Computed values

Calculations on Al2CS (I-42d) with PBEsol yield a static dielectric constant of 11.
With PBEsol, we obtain for AlAgPtRh (F-43m) (remark: doubtful: the cell is unstable against strain in DFT) a C11 of 162.3 GPa, a C12 of 210.3 GPa and a C44 of 47.09 GPa.